Computed values

| compound | system | method | remark | bond-averaged Br-Ga ICOHP for added Br atoms with Ga coordination number 2 [eV] | mean bromine–gallium bond order (ICOBI) for added bromine bound to 2 Ga |
|---|---|---|---|---|---|
| Br adsorbed on clean GaAs(110), coverage 8.9 nm⁻² | cell area 1.35 nm² | r2SCAN+rVV10 | a rebuilt layer, which a real surface needn't reach; from a provisional projection | -4.04 | 0.61 |